Simulation summary

r2SCAN meta-GGA run on PbBa2(331) (space group Fm-3m) finished: specific surface energy = 0.4 J m⁻²
HSE06 hybrid DFT run on La4Tl8K4SeS11 (space group Pm) finished: calculated bandgap = 2.0 eV
HSE06 hybrid DFT run on WSc6O12 (space group R-3) finished: heat of formation = -3.4 eV/atom [measured: formation enthalpy = -6577.2 kJ/mol]
r2SCAN meta-GGA run on Mg2HgZnSb4 (space group Pc), (111) surface finished: specific surface energy = 0.4 J m⁻²
r2SCAN meta-GGA run on CaAl2O4 (space group I-4) finished: calculated bandgap = 5.2 eV
r2SCAN meta-GGA run on Bi6BaO (space group R-3m) finished: G-modulus = 12 GPa, Young modulus = 32 GPa
DD-RSH-CAM with spin-orbit coupling run on CdGeN2 (space group I-42d) finished: calculated DD-RSH-CAM minimum direct gap minus fundamental gap = 0.00 eV
r²SCAN+rVV10 run on MgAg2O4 (space group I41/a) finished: mass per unit volume = 6.44 g/cm^3, decomposition energy ΔEd (compound minus competing phases) = 76 meV atom⁻¹, cohesive energy per atom = 3.69 eV/atom